Computed values

hcp Hf (space group P6_3/mmc), (0001) in-plane biaxial strain of -2% / GGA-PBEsol / N(E) within ~0.2 eV of EF: 0.827 states/eV per atom / average vF: 3.751 10⁵ m/s / free-carrier plasma energy averaged over all directions: 4.162 eV / ħω_p,ab: 3.987 eV / c-axis Drude plasma frequency: 4.492 eV / orientation-averaged ρλ product: 13.79 10⁻¹⁶ Ω m²
Al2 B1 P3 (space group I-4m2), -0.5% [100] uniaxial strain / LDA / hole effective mass (harmonic mean over directions): 0.332 m_0